DFT results

CoMn₂NiSi₂ (P-3m1, trigonal) (2 + 2 superlattice) was studied in GGA-PBEsol, where its density of states within about 0.4 eV of the Fermi level equals 0.715 states/eV per atom, its spin polarisation near the Fermi level equals -16.97 % and its largest spin moment on one atom equals 2.401 μB.

Within GGA-PBE, Si₂TiZr (Pmn2₁, orthorhombic) is found to have a density of states within about 0.4 eV of the Fermi level of 0.384 states/eV per atom.